Formula, Symmetry, Case, Functional, Remark, Result
B19 TiPd, Pmma, "(100) surface, 6.8 Å film", DFT-r2SCAN, doubtful, calculated Eg 0.00 eV
HfZrTi2Te8, C2/m, -, r2SCAN+D3(BJ), -, average distance from Zr to its 6 nearest neighbors 2.877 Å; average distance from Hf to its 6 nearest neighbors 2.856 Å
Li2SrCaMg2Si2N6, C2, -, DFT-PBEsol, -, atomic volume 11.9 Å3/atom
monoclinic Ga4 Pd8 Y1, "C2/m, #12", "point defect Pdᵢ×, 26-atom cell", DFT-HSE06, -, mean density of states in a window of roughly ±0.4 eV centred on EF 0.294 states/eV per atom
6R-TaS₂, -, "point defect Ti_Ta (site 1 of 2), 1 in 8", DFT (LDA), "doubtful: the cells may differ in a second way, such as a distortion that only some of them made, so their differences needn't come from the stated change", mean density of states in a window of roughly ±0.4 eV centred on EF 0.496 states/eV per atom
α-TiAu, -, "(100) face, 5.0 Å film", DFT-PBEsol, -, surface energy 2.11 J m⁻²
V2MoAl, P42/mmc, "Cr substituting for Mo, 1 in 8", MACE-MPA-0 (machine-learned potential), -, ΔE_sub 0.10 eV
Ti3TaCoAl5, P4mm, -, r2SCAN+SOC, -, mean density of states in a window of roughly ±0.4 eV centred on EF 0.655 states/eV per atom
CdI2-type VBr₂, -, "two-dimensional structure, 1 layer", r2SCAN+D3(BJ)+SOC, not the ground state, conduction band minimum below the vacuum level 3.03 eV
monoclinic Ge3 Se4, "C2/m, #12", -, PET-OMAD-S (machine-learned potential), -, atomic volume 22.3 Å3/atom
orthorhombic Al1 Y6 Zn5, "Cmmm, #65", "(010) face, 22.5 Å film", DFT-r2SCAN, -, surface energy 1.15 J m⁻²
monoclinic Cd2 I1 P3, "C2/c, #15", "(010) face, 13.9 Å film", optB86b-vdW, -, conduction band minimum below the vacuum level 4.48 eV
orthorhombic Cd2 Cu1 Mg1 O4, "Cmmm, #65", -, DFT-PBEsol, doubtful: the cell and its end members may not have kept one structure, enthalpy of mixing ΔH_mix from the Cmmm end members MgCd₃O₄ and MgCu₃O₄ 61.53 meV per atom
tetragonal Al1 Ca2 Sr1, "P4/mmm, #123", "(110) face, 8.0 Å film", DFT-HSE06, -, E_vac − EF 2.85 eV
tetragonal Co2 P2 Y1, "P4/nmm, #129", "point defect Ru_Co (4-fold site), 1 in 16", DFT-PBEsol, -, ΔE_sub -0.08 eV
hexagonal In3 Ir2 Mg3 Rh1, "P6̄2m, #189", "(101̄0) face, 6.6 Å film", DFT-r2SCAN, -, E_vac − EF 4.17 eV